Simulation summary

ligand-exchange equilibrium [As(OH)$_{3}$] + C$_{2}$H$_{5}$NO$_{2}$ ⇌ [As(C$_{2}$H$_{4}$NO$_{2}$)(OH)$_{2}$] + H$_{2}$O in water, ligand, in any protonation state: glycinate by ωB97M-V/SMD//B3LYP-D4 with 12 explicit outer waters (remark: not checked against measurements, and ωB97M-V/SMD's mean absolute error on binding constants is 1.8 log units; a structure keeps a stray imaginary mode) -> log K$_{eq}$ at 25 °C -5.5, ΔG° of reaction at 25 °C 31.1 kJ/mol
[SiO$_{2}$(OH)$_{2}$]²⁻ + C$_{2}$H$_{4}$O$_{3}$ ⇌ [SiO(C$_{2}$H$_{2}$O$_{3}$)(OH)$_{2}$]²⁻ + H$_{2}$O in water, ligand, in any protonation state: glycolate by ωB97M-V/SMD//B3LYP-D4 with no outer waters (remark: not checked against measurements, and ωB97M-V/SMD's mean absolute error on binding constants is 8.1 log units) -> log K$_{eq}$ at 25 °C 15.1, ΔG° of reaction at 25 °C -85.9 kJ/mol
ligand-exchange equilibrium [Ge(OH)$_{4}$] + C$_{2}$H$_{6}$O$_{2}$ ⇌ [Ge(C$_{2}$H$_{5}$O$_{2}$)(OH)$_{3}$] + H$_{2}$O in water, ligand, in any protonation state: ethylene glycol by r2SCAN-D4/SMD//B3LYP-D4 with 12 explicit outer waters (remark: not checked against measurements, and ωB97M-V/SMD's mean absolute error on binding constants is 1.8 log units) -> log K$_{eq}$ at 25 °C -0.1
the aqueous equilibrium [Hf(OH)4(H2O)2] + C2F3O2⁻ + H⁺ ⇌ [Hf(C2F3O2)(OH)3(H2O)2] + H2O, ligand, in any protonation state: trifluoroacetate by r2SCAN-D4/SMD//B3LYP-D4 with no outer waters and a literature proton hydration energy (remark: not checked against measurements, and ωB97M-V/SMD's mean absolute error on binding constants is 8.1 log units) -> log K$_{eq}$ at 25 °C 7.7
complexation reaction [Ge(OH)$_{4}$] + H$_{2}$O$_{2}$ → [Ge(HO$_{2}$)(OH)$_{3}$(H$_{2}$O)] in water, ligand, in any protonation state: peroxide by ωB97M-V/SMD//B3LYP-D4 with 12 explicit outer waters (remark: not checked against measurements, and ωB97M-V/SMD's mean absolute error on binding constants is 1.8 log units) -> log K$_{eq}$ at 25 °C -1.7, ΔG° of reaction at 25 °C 9.5 kJ/mol
the aqueous equilibrium [TaO(OH)3(H2O)2] + C2F3O2⁻ + H⁺ ⇌ [Ta(C2F3O2)(OH)4(H2O)] + H2O, ligand, in any protonation state: trifluoroacetate by ωB97M-V/SMD//B3LYP-D4 with 12 explicit outer waters (remark: not checked against measurements, and ωB97M-V/SMD's mean absolute error on binding constants is 1.8 log units) -> log K$_{eq}$ at 25 °C 4.0, ΔG° of reaction at 25 °C -22.6 kJ/mol
ligand-exchange equilibrium [MoO$_{2}$(OH)$_{2}$(H$_{2}$O)] + C$_{2}$H$_{2}$O$_{4}$ ⇌ [MoO$_{2}$(C$_{2}$O$_{4}$)(H$_{2}$O)$_{2}$] + H$_{2}$O in water, ligand, in any protonation state: oxalate by ωB97M-V/SMD//B3LYP-D4 with no outer waters (remark: not checked against measurements, and ωB97M-V/SMD's mean absolute error on binding constants is 8.1 log units) -> log K$_{eq}$ at 25 °C 1.4, ΔG° of reaction at 25 °C -8.1 kJ/mol
the aqueous equilibrium [MoO(OH)3(H2O)] + HF ⇌ [MoOF(OH)2(H2O)2] by PBE0-D3(BJ)/SMD//B3LYP-D4 with 12 explicit outer waters (remark: not checked against measurements, and ωB97M-V/SMD's mean absolute error on binding constants is 1.8 log units) -> log K$_{eq}$ at 25 °C 3.2
reaction of [B(OH)$_{4}$]⁻ with H$_{4}$SiO$_{4}$ in water to give [B(H$_{3}$SiO$_{4}$)(OH)$_{3}$]⁻ and H$_{2}$O, ligand, in any protonation state: silicate by r2SCAN-D4/SMD//B3LYP-D4 with no outer waters (remark: not checked against measurements, and ωB97M-V/SMD's mean absolute error on binding constants is 8.1 log units) -> log K$_{eq}$ at 25 °C 2.4
aqueous equilibrium [MoO3Cl]⁻ + Cl⁻ + H2O + H⁺ ⇌ [MoO2Cl2(OH)(H2O)]⁻ by PBE0-D3(BJ)/SMD//B3LYP-D4 with no outer waters and a literature proton hydration energy (remark: not checked against measurements, and ωB97M-V/SMD's mean absolute error on binding constants is 8.1 log units) -> log K$_{eq}$ at 25 °C 1.4
reaction of [TaO(OH)$_{4}$(H$_{2}$O)]⁻ with H$_{4}$SiO$_{4}$ in water to give [TaO(H$_{3}$SiO$_{4}$)(OH)$_{3}$(H$_{2}$O)]⁻ and H$_{2}$O, ligand, in any protonation state: silicate by PBE0-D3(BJ)/SMD//B3LYP-D4 with 12 explicit outer waters (remark: not checked against measurements, and ωB97M-V/SMD's mean absolute error on binding constants is 1.8 log units) -> log K$_{eq}$ at 25 °C 4.1
the aqueous equilibrium [Hf(OH)4(H2O)2] + H2PO2⁻ + H⁺ ⇌ [Hf(H2PO2)(OH)3(H2O)2] + H2O, ligand, in any protonation state: hypophosphite by ωB97M-V/SMD//B3LYP-D4 with 12 explicit outer waters plus a DLPNO-CCSD(T) correction found without them (remark: not checked against measurements, and ωB97M-V/SMD's mean absolute error on binding constants is 1.8 log units) -> log K$_{eq}$ at 25 °C 8.5
the aqueous equilibrium [Hf(OH)6]²⁻ + C2H4O2 ⇌ [Hf(C2H3O2)(OH)5]²⁻ + H2O, ligand, in any protonation state: acetate by ωB97M-V/SMD//B3LYP-D4 with no outer waters (remark: not checked against measurements, and ωB97M-V/SMD's mean absolute error on binding constants is 8.1 log units) -> log K$_{eq}$ at 25 °C 5.9, ΔG° of reaction at 25 °C -33.9 kJ/mol
complexation reaction [MoO$_{2}$(OH)$_{2}$(H$_{2}$O)] + H$_{4}$SiO$_{4}$ → [MoO$_{2}$(H$_{3}$SiO$_{4}$)(OH)(H$_{2}$O)$_{2}$] in water, ligand, in any protonation state: silicate by LC-ωPBE-D3(BJ)/SMD//B3LYP-D4 with no outer waters (remark: not checked against measurements, and ωB97M-V/SMD's mean absolute error on binding constants is 8.1 log units) -> log K$_{eq}$ at 25 °C -0.6
formation of [PtCl4(OH)2]²⁻ from [PtCl3(OH)3]²⁻, Cl⁻ and H⁺ in aqueous solution with release of H2O by DLPNO-CCSD(T)/CBS//B3LYP-D4 plus ωB97M-V/SMD solvation with no outer waters and a literature proton hydration energy (remark: not checked against measurements, and ωB97M-V/SMD's mean absolute error on binding constants is 8.1 log units) -> log K$_{eq}$ at 25 °C 15.9
ligand substitution in aqueous medium ([WO$_{2}$(OH)$_{2}$(H$_{2}$O)$_{2}$] + C$_{6}$H$_{6}$O$_{2}$ ⇄ [WO(C$_{6}$H$_{4}$O$_{2}$)(OH)$_{2}$(H$_{2}$O)] + 2 H$_{2}$O), ligand, in any protonation state: catecholate by PBE0-D3(BJ)/SMD//B3LYP-D4 with 12 explicit outer waters (remark: not checked against measurements, and ωB97M-V/SMD's mean absolute error on binding constants is 1.8 log units) -> log K$_{eq}$ at 25 °C 6.0